Simulation summary

crystal  symmetry  case  theory  remark  result
LiScB2C2  P-6m2  -  r²SCAN  -  phonon-limited resistivity at 300 K along the most conductive direction (r2SCAN) 9.52 μΩ cm; r2SCAN electrical resistivity anisotropy ratio (max/min) 2.26; Ziman resistivity ρ_e-ph at T = 77 K (r²SCAN) 0.23 μΩ cm; phonon-limited (1/ρ)(dρ/dT) at T = 300 K 0.58 % per K; Drude mean free time of electrons at 300 K from the r2SCAN functional 21.1 fs; r2SCAN plasma frequency 4.45 eV
NaLiNiF6  P312  -  r²SCAN+U  -  elastic shear modulus 21.7 GPa; elastic modulus (E) 55.3 GPa
orthorhombic Hg₂LaI₃  #63  -  r²SCAN+rVV10  -  average in-plane hole effective mass 0.19 m_e
tetragonal NiMo₅Ge₂  #140  -  r²SCAN  -  magnetic moment 0.00 μB/atom
monoclinic Bi₂ClF  #12  -  optB86b-vdW  -  magnetic moment 0.00 μB/atom
tetragonal Sc₂O  #141  -  r²SCAN  -  theoretical density 3.77 g/cc; density of states at the Fermi energy 0.52 per eV per atom
LiCdPSe4  I-4  -  r²SCAN  -  formation energy -0.60 eV atom⁻¹
orthorhombic GaZnPS  #31  -  HSE  -  magnetic moment 0.00 μB/atom
rhombohedral Zr₄CN₃  #166  -  r²SCAN  -  magnetic moment 0.00 μB/atom
tetragonal MgSiSb₂  #122  -  r²SCAN  -  magnetic moment 0.00 μB/atom
hexagonal Zn₅Ca  #191  -  r²SCAN  -  electron-phonon resistivity at 300 K along the direction of highest conductivity 9.42 μΩ cm
tetragonal zinc nickel cyanide (ZnNi(CN)₄)  #132  -  r²SCAN  -  theoretical density 2.13 g/cc; energy relative to competing phases 239 meV/atom; cohesive energy of the solid 5.41 eV atom⁻¹
rhombohedral CaPoF₆  #148  -  r²SCAN+rVV10  -  atomic volume 16.5 Å3/atom
rhombohedral Cu₂BaLi₂Si₂  #166  wavelength: 633, thickness: 10  r²SCAN  -  red–green coordinate a* 3; CIE b* 36; CIELAB chroma 36; solar-weighted absorptance of a planar surface 42 %; visible light transmittance of a film 10 nm thick 63 %; width of the spectral range with hyperbolic behavior 0.15 eV
rhombohedral ZrCdBi₂O₆  #146  -  HSE06 with spin-orbit coupling  -  direct–fundamental bandgap difference ΔE_g in HSE06 with SOC 0.14 eV; HSE06 VBM valley splitting 21 meV
Bi2O2(C4O4)  C2/m  -  r²SCAN+rVV10  without LO-TO splitting  highest optical phonon frequency at Γ 1812 1/cm
rhombohedral hydrogen chloride (HCl)  #167  -  r²SCAN+D4  -  principal EFG component V_zz at Cl 30.61 10²¹ V/m²; EFG asymmetry parameter η at Cl 0.09; ³⁵Cl NQR frequency 30.27 MHz; ³⁵Cl NQCC 60.46 MHz
cubic Ag₃MgY₄  #229  -  linear response in PBEsol  -  λ_ep 0.42
MgZnNF  Pmc21  -  r²SCAN  -  theoretical density 3.10 g/cc; cohesive energy of the solid 3.78 eV atom⁻¹
hexagonal Sc₄TbS₅  #194  -  isotropic Eliashberg theory in r²SCAN  -  isotropic Migdal–Eliashberg critical temperature 0.4 K
Ca2MnCdSb2F2  P-4m2  -  r²SCAN  -  formation energy -1.91 eV atom⁻¹
rhombohedral ordered Ge₀.₅Si₀.₅O₂  #148  -  r²SCAN  -  atomic volume 23.9 Å3/atom
Ti2Pd3Pt3  R-3m  -  r²SCAN  -  rms Fermi velocity 3.85 10⁵ m/s
tetragonal Rh₂RbP₂  #139  element: Rh  r²SCAN, harmonic  -  single-axis r.m.s. atomic displacement √⟨u²⟩ of Rh at T = 298 K (r2SCAN meta-GGA) 0.078 Å
orthorhombic CsCN₃H₄  #62  -  r²SCAN  -  theoretical density 3.12 g/cc; energy relative to competing phases -7 meV/atom; cohesive energy of the solid 3.93 eV atom⁻¹
triclinic CuP₄S₃I  #2  -  HSE  -  calculated band-gap energy 2.69 eV
orthorhombic InCaSrN  #59  -  r²SCAN+rVV10  -  theoretical density 4.52 g/cc; energy relative to competing phases 44 meV/atom; cohesive energy of the solid 3.66 eV atom⁻¹; density of states at the Fermi energy 0.29 per eV per atom
rhombohedral IrNaS₂  #160  -  HSE  -  calculated smallest direct gap 2.12 eV
monoclinic GaZn₂SbN₄  #7  -  r²SCAN  -  theoretical density 6.31 g/cc; cohesive energy of the solid 3.60 eV atom⁻¹
Ca2YCd2  P4/mbm  -  r²SCAN  -  atomic volume 30.4 Å3/atom
trigonal SnInCuPt  #156  -  GGA-PBEsol  -  electron-phonon resistivity at 300 K along the direction of highest conductivity 8.02 μΩ cm; ratio of the resistivity along the least conductive direction to that along the most conductive 2.11; Ziman resistivity ρ_e-ph at T = 77 K 2.00 μΩ cm; phonon-limited (1/ρ)(dρ/dT) at T = 300 K 0.345 % per K; Drude scattering time τ at 300 K 9.5 fs; DFT-PBEsol intraband plasma frequency 7.28 eV
cubic Tl₃RbBr₄  #229  -  r²SCAN+rVV10  -  magnetic moment 0.00 μB/atom